formula; space group; case; functional; remark; ω_max(Γ) [cm-1]
cobalt nitride (Co₈N); Fm3̄m, no. 225; +4.5% [001]/[110] shear strain; SevenNet-0 (machine-learned potential); without LO-TO splitting; 487